Simulation summary

orthorhombic HfLu2O5 (No. 62) was studied in DFT-r2SCAN, where its atomic volume equals 13.2 Å³/atom.